DFT results

monoclinic zirconia, Mn replacing Zr (Mn_Zr), charge +1, spin 2, about C1 symmetry, nucleus: Zr with 7 O at 2.04 to 2.28 Å, 3.14 Å from the atom with the most spin / HSE (remark: hardly checked against measurements for such a metal; the isotropic part is numerically unsure by about 3 MHz; the isotropic part lacks core polarization) / ⁹¹Zr isotropic hyperfine coupling constant: -3.49 MHz